{"formula": "bare Ru(0001) slab", "case": "Si atom (in C4H10NSi; bonded to H and N, and to 3 Ru of the surface) of reacted SiH3(NEt2) (split into C4H10NSi (on Ru) and 3 × H (on Ru)), θ = 0.99 nm⁻²", "xc": "r2SCAN ΔSCF on r2SCAN+rVV10 geometries", "remark": "not checked against measurements; other products may be lower", "core-level Si 2p3/2 binding-energy shift (relative to Si bonded to 3 H and N in gaseous SiH3(NEt2), after adding the adsorbate-free surface's work function) [eV]": -2.20, "initial-state part of the Si 2p3/2 shift (relative to Si bonded to 3 H and N in gaseous SiH3(NEt2), after adding the adsorbate-free surface's work function) [eV]": 1.25, "final-state (screening) part of the Si 2p3/2 shift (relative to Si bonded to 3 H and N in gaseous SiH3(NEt2), after adding the adsorbate-free surface's work function) [eV]": -3.45}
{"formula": "rutile-type TiO₂ with 1 Zr substituted for Ti per 16 formula units", "case": "stress-free, space group Fmmm, the ideal rutile cell's axes a ≤ b", "xc": "r2SCAN+rVV10", "remark": "this method missed its lab check; functionals disagree on whether it's polar; its symmetry isn't settled; undoped rutile TiO2 comes out much too soft", "soft-mode frequency along the a axis [1/cm]": 16, "soft phonon frequency for polarization along b [1/cm]": 16, "soft-mode frequency along the c axis [1/cm]": 23, "fraction of the a-axis ionic permittivity due to the soft mode": 0.77, "relative weight of the soft mode in the phonon part of the permittivity (E ∥ b)": 0.77, "soft-mode fraction of the ionic dielectric constant along c": 0.87}
{"formula": "the reaction Si3H8* → SiH3SiH2* + SiH3* on Si-terminated CoSi2(111)", "xc": "harmonic transition-state theory on rev-vdW-DF2", "remark": "this method missed its lab check on barriers", "log10 of the reactive sticking probability at 300 °C": -6.9}
{"formula": "bcc W asymmetric Σ27 35.4° (1 -4 1)/(-11 -4 5) grain boundary with interstitial C", "case": "77 sites prescreened with a machine-learned potential, this one at rank 41 from the most stable, 0.78 solute atoms per square nanometre", "xc": "r2SCAN meta-GGA", "remark": "not checked against measurements", "solute segregation energy with respect to the most stable solute site in bulk W (negative for attraction) [eV]": -0.96}
{"formula": "tin interstitial in amorphous Cu₅₀Ta₅₀", "case": "seeded in the largest open-volume sites and relaxed, site-averaged", "xc": "PBEsol on r2SCAN geometries", "remark": "not checked against measurements; a learned potential made the glass; other atoms move most in some hops", "E_sol at the TS of the minimum-barrier hop (vs. bulk Sn) [eV]": 1.73}
{"formula": "bare Co(0001) slab", "case": "F atom (bonded to 3 Co of the surface; one of 3 alike) of reacted NF3 (split into N (on Co) and 3 × F (on Co)), θ = 1.19 nm⁻²", "xc": "r2SCAN on r2SCAN+rVV10 geometries", "remark": "other products may be lower", "F Bader charge (ground state) [e]": -0.69, "final-state partial charge on F from Bader analysis, including the charge of the core hole [e]": -0.05, "screening electrons gained by the adsorbate with the core hole (Bader count, which overstates charge transfer)": 0.41, "full span of initial-state F 1s XPS shifts within the set of like atoms (highest − lowest) [eV]": 0.10}
{"formula": "hydroxylated (-111) surface of monoclinic ZrO₂, with 4.5 bridging OH groups per nm²", "case": "reaction Ru(chd)(CO)3 → Ru(chd)(CO)2* + CO (Ru(chd)(CO)3 = tricarbonyl(1,3-cyclohexadiene)ruthenium), supercell area 1.33 nm², p_gas = 10 Pa", "xc": "transition-state theory on r2SCAN+rVV10", "remark": "this method missed its lab check on sticking probabilities", "log10 of the net rate per site in s⁻¹ at 150 °C, for this reaction in the absence of competing ones": -7.6, "log10 of the net rate per site in s⁻¹ at 250 °C, for this reaction in the absence of competing ones": -6.4, "log10 of the net rate per site in s⁻¹ at 350 °C, for this reaction in the absence of competing ones": -5.7, "log10 of the net rate per site in s⁻¹ at 450 °C, for this reaction in the absence of competing ones": -5.1}
{"formula": "gas-phase negative-ion formation process InF + e⁻ → F⁻ + In", "xc": "r2SCAN-D4//ωB97X-D3(BJ)", "remark": "not checked against measurements", "thermochemical reaction threshold ΔE(0 K) [eV]": 2.10}
{"formula": "rhombohedral ZnInGaO₄ (indium gallium zinc oxide)", "sg": "R3m", "case": "V_O, ordered structure, O site coordinated by 3 Ga and 1 Zn, neutral charge state, defect concentration 1×10²⁰ cm⁻³, directionally averaged", "xc": "r2SCAN + T-matrix and Boltzmann transport", "remark": "this method missed its lab check; the real, disordered material conducts heat much less well; a lower structure may have been missed; this charge state may not be the stable one", "thermal conductivity (lattice part, 200 K) [W/m-K]": 34.7, "thermal conductivity (lattice part, 400 K) [W/m-K]": 15.3, "thermal conductivity (lattice part, 600 K) [W/m-K]": 9.99}
{"formula": "atomic H adsorbed on dried amorphous SiO2, with strained, exposed Si and 1.4 free OH per nm²", "case": "θ = 0.69 nm⁻²", "xc": "r2SCAN+rVV10", "remark": "this method missed its lab check; one small patch, and a learned potential made the glass; the surface is metastable, as it has a lower form; a bond of the surface opens", "adsorption energy (negative if bound) [eV]": -1.53, "ΔE_ads relative to ½ H₂(g) [eV]": 0.81}
{"formula": "beta-silicon nitride", "case": "Ti–vacancy defect pair (Ti_Si–V_N), charge 0, spin 1/2, on the N site with 3 Si at a mean 1.73 Å, about Cs symmetry, nucleus: N with 2 Si at 1.71 Å and 1 Ti at 2.00 Å, 2.0 Å from the atom with the most spin", "xc": "HSE06 hybrid DFT", "¹⁴N A-tensor eigenvalue of smallest magnitude [MHz]": -3.37, "¹⁴N principal hyperfine coupling constant (middle by magnitude) [MHz]": -3.75, "largest-magnitude principal value of the ¹⁴N hyperfine tensor [MHz]": 4.39, "part of the ¹⁴N hyperfine constant a_iso due to core-electron spin polarization [MHz]": -2.27}
{"formula": "cubic Ir (iridium)", "sg": "Fm-3m", "case": "substitutional Ge on the Ir site at the maximum of the generalized stacking fault energy (GSFE) curve for 1/6[11-2] slip on the (111) plane", "xc": "r2SCAN meta-GGA", "remark": "not checked against measurements", "ΔE_seg (site adjacent to the fault plane, nearest position, negative = segregation favored) [eV]": -0.254, "change in fault energy per 1% of sites, estimated for a dilute random solid solution [mJ/m²]": -15.4}